Simulation summary

At the r²SCAN ΔSCF on r²SCAN+rVV10 geometries level, a surface O atom (bonded to 2 Si, and to Zr of the adsorbate; 0.7 Å below the adsorbate-free surface's top heavy atom) beside intact adsorbed Zr(NMe2)4 on dehydrated amorphous SiO2 with strained, exposed Si sites and 1.4 free OH/nm² (coverage = 0.69/nm2) (remark: its lab check passed, but had no case like this; one small patch, and a learned potential made the glass; the surface is metastable, as it has a lower form) shows an E_B(O 1s) (adsorbate-free surface E_vac = 0, calibrated to one experimental line) of 536.97 eV, an O 1s relative binding energy (substrate line set to zero) of -1.20 eV, an initial-state contribution to the substrate-referenced oxygen 1s binding-energy shift of -0.27 eV and an O 1s final-state shift vs. the substrate line of -0.93 eV.
At the RPBE level, a Si dangling bond (backed by two O and one Si) near the interface of SiO2 on Si(001) (model 2) (0.9 Å into the amorphous SiO2 from interface 1, total charge 0, reaction: Si-F + H2O → Si-OH + HF) (remark: one path at one site in one model; not checked against measurements) shows an IS energy vs. isolated neutral passivated site + H2O(g) of 0.15 eV and a saddle-point energy measured from the neutral passivated site and a gas-phase H2O molecule at infinite separation of 1.68 eV.
At the r2SCAN meta-GGA level, an O atom (bonded to 2 Ga and 1 Zn; 3.73 Å from the defect) at interstitial H (charge -1; as a hydroxyl; nearest metals Ga at 2.3 Å, Ga at 2.6 Å, Ga at 2.7 Å, Zn at 3.0 Å and Ga at 3.2 Å) in amorphous Ga-Zn oxide (Ga:Zn = 5:1) (remark: not checked against measurements; a learned potential made the glass; metals trap two of the electrons; includes a lasting rearrangement of the glass; without the cell's charged background, about 0.2 eV higher per unit of positive charge; with the core hole its sign may differ) shows an initial-state O 1s core-level shift (CLS) from the mean O binding energy in the defect-free film of 0.41 eV and an initial-state contribution to the O 1s binding energy shift, referenced to the same atom with no defect present of -0.04 eV.
At the r²SCAN+rVV10 level, an antiparallel bilayer of MgCl2 sliding from AbC AcB to AbC BaC stacking (sites lettered from the bottom, anions in capitals) (remark: not checked against measurements) shows a monolayer (1L) 2D stiffness C11 of 45.1 N/m and a monolayer (1L) 2D stiffness C12 of 10.5 N/m.
At the r2SCAN meta-GGA level, S_{N}-H_{i} in cubic boron nitride (global-minimum configuration found for each charge state) (remark: not checked against measurements) shows a defect relaxation volume for q = 0 of 13.1 Å^3, a slope of the defect formation energy versus biaxial strain in the (001) plane (tensile positive) for charge state 0 of -504 meV/%, a minimum ∂E_form/∂ε over orientations, uniaxial tension along [110] with lateral relaxation, charge state 0 of -254 meV/% and a maximum ∂E_form/∂ε over orientations, uniaxial tension along [110] with lateral relaxation, charge state 0 of -253 meV/%.
According to r²SCAN on HSE06 geometries, N_{O}-Y_{Zr} in ordered Hf0.5Zr0.5O2 (Pc) (polar orthorhombic phase, Hf and Zr in alternate (001) planes, charge +3, spin 1/2, on the O site with 1 Hf and 2 Zr at a mean 2.11 Å, about C1 symmetry, nucleus: O with 1 N at 1.35 Å, 1 Zr at 2.24 Å, 1 Hf at 2.30 Å and 1 Y at 2.45 Å, 1.35 Å from the atom with the most spin) (remark: in a test radical the isotropic part was over 25% off the all-electron value) has a ¹⁷O A_iso of -22.7 MHz and an electron–nuclear dipolar coupling constant T for ¹⁷O (A∥ = A_iso + 2T) of -24.4 MHz.
At the LAK on r²SCAN geometries level, a Ga atom (bonded to 4 O at 1.82 to 1.87 Å) in amorphous 1:3:6 indium-gallium-zinc oxide (pristine, quenched model 6) (remark: such values missed their lab check; a learned potential made the glass) shows a nuclear quadrupole coupling constant C_Q of ⁷¹Ga of 10.3 MHz.
According to HSE06 hybrid DFT, B_{Ga}-Ga_{i} in wurtzite gallium nitride (P63mc) (charge 0, spin 1/2, about Cs symmetry, nucleus: Ga with 4 N at 1.97 to 2.01 Å, 2.5 Å from the atom with the most spin) (remark: the isotropic part lacks core polarization) has a ⁶⁹Ga principal hyperfine coupling constant (smallest in magnitude) of 22.4 MHz, a middle principal value of A(⁶⁹Ga) by magnitude of 22.9 MHz and a largest-magnitude principal value of the ⁶⁹Ga hyperfine tensor of 36.5 MHz.
At the r²SCAN with HSE06 band edges level, the Pd_{Al} defect in ordered In0.125Al0.875N (Cm) (ordered alloy, Wyckoff position 2a, coordinated by 4 N at an average distance of 1.91 Å, chemical potentials referenced to the elemental phases) (remark: not checked against measurements) shows a formation energy for E_F in the middle of the band gap of 7.04 eV and an equilibrium charge state for a mid-gap Fermi level of 0.00 e.
At the RPBE at r²SCAN's lattice level, the S_{O} defect in alpha-aluminum oxide (charge 0, C2 symmetry, atom: the defect's S, with 4 Al as neighbours) shows a largest wavenumber from the one-atom partial Hessian (rest of the lattice frozen) of 587 cm⁻¹.
At the r2SCAN meta-GGA level, anatase-phase TiO2 (space group I41/amd) with 3.12% of the Ti atoms replaced by Sn (9.1×10²⁰ cm⁻³) (periodically repeated neutral dopants, lattice constants fixed at the undoped r2SCAN values, no SOC) (remark: not checked against measurements) shows a number of delocalized host-band carriers per dopant atom of 0.00.
At the optB88-vdW//rev-vdW-DF2 level, atomic hydrogen adsorbed on the Si-terminated (112) surface of tetragonal WSi2 with 14.5 preadsorbed silicon atoms per nm² (slab area 1.24 × 10⁻¹⁴ cm² per cell) (remark: the same calculation in rev-vdW-DF2 missed its lab check on clean surfaces; the surface itself rearranges; the search may have missed a lower arrangement of the layer) shows a formation energy w.r.t. H2 gas of -0.86 eV and an adsorption energy difference from the bare surface (positive if weaker) of -0.28 eV.
According to HSE06 hybrid DFT, P on Si's site next to Y on Hf's site in HfSiO4 (I41/amd) (charge +1, spin 1/2, about Cs symmetry, nucleus: Y with 8 O at 2.19 to 2.48 Å, part of the defect, 2.48 Å from the atom with the most spin) (remark: the isotropic part lacks core polarization) has a ⁸⁹Y principal hyperfine coupling constant (smallest in magnitude) of 2.47 MHz, an intermediate-magnitude principal component of A(⁸⁹Y) of 2.51 MHz and a largest-magnitude principal component of A(⁸⁹Y) of 2.62 MHz.
According to DFT (PBEsol), a random distribution of Nb on the Ti sublattice of titanium disilicide (TiSi2) (Fddd) (defect-to-lattice-site ratio 2.9:100, corresponding to 9% of the titanium positions) has a root-mean-square displacement of atoms from their ideal lattice positions of 0.02 Å and a largest principal lattice strain in any cell vs. the perfect crystal at the same volume (±2 points) of 0.2 %.
According to r²SCAN+rVV10//rev-vdW-DF2, Si2H6(ads) → SiH3SiH2(ads) + H(ads) on NbSi2(10-12) (Si termination, F precoverage 16.3 nm⁻²) (slab area 1.53 × 10⁻¹⁴ cm² per cell) (remark: the same calculation in rev-vdW-DF2 missed its lab check on clean surfaces' barriers; the surface itself rearranges; it may split as it lands; the layer has a lower arrangement that the search missed; the layer rearranges into a higher form than its reference, and a lower one may exist; may include a further rebuilding of the surface) has an E_TS − E_IS, with the adsorbed reactant as initial state of 1.69 eV.
According to r2SCAN meta-GGA, C at the Σ11(332)[1-10] STGB in bcc W (solute in interstitial positions, 1.06 per nm² of boundary area) has a minimum C-W distance of 2.09 Å, a q_Bader(C solute) of -1.69 e and a dilation normal to the GB plane relative to the clean GB of 0.05 Å.
At the ωB97M-V//r²SCAN+rVV10 level, the etch step *HfF4 + HF(g) → *HfF4-F + H (on 1 O), where F is shared with Hf (HF splitting its H-F bond) on amorphous HfO2 with 6.7 F per nm² (at a site where one Hf atom starts bonded to O at 1.96, O at 2.03, O at 2.03, F at 2.16, F at 2.18, F at 2.25, F at 2.43 Å, 1.19 nm² cell) (remark: not checked against measurements; a barrierless path may exist; a higher saddle may lie on the way; one patch of a glass that a learned potential made; one site of one small amorphous model; the saddle covers only a later part of the step; the surface is metastable, as it has a lower form) shows an activation barrier relative to the adsorbed state of 0.26 eV and a relative energy of the transition state, with the separated reactants as zero of -0.77 eV.
At the PBEsol on HSE06 geometries level, the Au_{Ga} defect in cubic gallium phosphide (charge +1, spin 3/2, about Td symmetry, nucleus: Ga with 4 P at 2.36 Å, 7.7 Å from the atom with the most spin, mean of 12 alike) (remark: the ground state is unsure; a mean over unlike nuclei or directions; not a gapped ground state in this method) shows a local spin population from Voronoi analysis of 0.006 electrons.
At the optB88-vdW//rev-vdW-DF2 level, MoBr* on tetragonal MoSi2(110) (Mo/Si termination) (remark: the same calculation in rev-vdW-DF2 missed its lab check) shows a formation energy with Mo(s), HBr(g) and H2(g) as reference states of -0.51 eV.
According to r²SCAN+rVV10, a perovskite BaTiO3 supercell of 8 formula units with 2 Ba replaced by Na and 1 O removed (min-energy config. found, stress = 0, SG Pm, axes a_pc ≤ b_pc ≤ c_pc) (remark: not checked against measurements) has a cell parameter a of 3.908 Å, a cell length b of 3.969 Å, a lattice constant c of 4.055 Å, a cell volume divided by the number of formula units of 62.90 Å^3, an average bond angle at anions shared by neighboring octahedra of 170.5 ° and a largest cell-angle deviation Δθ_max from 90° of 0.2 °.
At the r2SCAN meta-GGA level, Cd_{In}-P_{In} in zincblende indium phosphide (F-43m) (charge +1, Cs symmetry, local vibrational mode: the 3rd highest of 9 found about its light atoms) (remark: further local modes may be missing) shows a kinetic energy distribution (KED) fraction for the P atom in the defect of 0.59, a fraction of the mode's kinetic energy on one P atom 2.27 Å from the defect P (largest among 3 such atoms) of 0.12, a 2nd largest fractional contribution to the kinetic energy of the mode among the 3 phosphorus atoms 2.27 Å from the defect's phosphorus atom of 0.11, a fraction of the mode's kinetic energy on one P atom 2.23 Å from the defect P atom of 0.05, a proportion of the mode's vibrational kinetic energy localized on one P neighbor 2.27 Å from the P of the defect (3rd highest of 3 such neighbors) of 0.04 and a vibration angle of the defect's P atom from a ⟨110⟩ direction of 5 °.
According to HSE06 on r²SCAN+rVV10 geometries, a bilayer of ZrSSe (S-Zr-Se from the bottom) on ZrSSe (Se-Zr-S from the bottom) in AcB CaB stacking (stacking notation starts at the bottom, capitals mark anions) (remark: not checked against measurements) has a valence-band maximum (VBM) at Γ vs. vacuum above the slab of -6.465 eV, a VBM weight on layer 1 from the bottom of 53 %, a VBM weight on layer 2 from the bottom of 47 %, an E_CBM(M) − E_vac (top side) of -5.039 eV, a CBM weight on layer 1 from the bottom of 49 % and a CBM weight on layer 2 from the bottom of 51 %.
At the B3LYP-D4/C-PCM level, the second transition state in the aqueous cleavage of the Si-C bond of SiF3-C2H5 (a cluster model of a low-k film, as made or after a plasma) by F⁻ (3 further explicit waters, etchant at 1 mol/L, associative path; at this point: Si-C breaks and H transfer) shows a Si(central)–C(leaving) bond length of 2.171 Å and a magnitude of the imaginary vibrational frequency of 1502 cm⁻¹.
At the PBEsol + harmonic transition-state theory on rescaled r²SCAN geometries and vibrations level, N_{i} migration in ditungsten carbide (W2C) (P-31m) (ground state N_C with the C atom pushed out, fast direction lying in (001), p(N2) = 1 bar, infinite dilution, compound formation suppressed) (remark: not checked against measurements; the lowest interstitial has a host atom off its site, which may take a high barrier to reach; in the undisturbed crystal it would dissolve less, bind to vacancies more strongly and perhaps move faster; one saddle of the network is mostly a move of host atoms, with an assumed prefactor; reaching this path from the most stable site may cost more) shows a log₁₀ of the permeability Φ (atoms m⁻¹ s⁻¹) at 100 °C of -8.0, a log₁₀ of the permeability Φ (atoms m⁻¹ s⁻¹) at 400 °C of 3.3 and a log₁₀ of the permeability Φ (atoms m⁻¹ s⁻¹) at 800 °C of 8.6.